Simulation summary

TaNb5P6 (space group C2), Si substituting for P (site 1 of 4), 1 in 18 / HSE06 hybrid DFT / calculated gap between filled and empty levels 0.000 eV
V<sub>3</sub>C, film with its surfaces parallel to the (100) planes, ~8 Å thick, outermost V replaced by W / GAM / work function 4.60 eV
Sc5NiAg4, (110) film, about 9 Å thick (on the ordered crystal's own axes), with Cd for the outermost Ag / DFT (PBEsol) / mean distance to the nearest neighbour 2.781 Å / height between the outermost atoms 7.564 Å / distance from a replaced site to the nearest atom of the rest of the film 2.908 Å
YMnPt<sub>6</sub> (space group P4/mmm), Pd substitutional on Pt (next to 8 Pt and 4 Y), 1/24 substitution / PET-OMat-S (machine-learned potential) / substitution energy 0.12 eV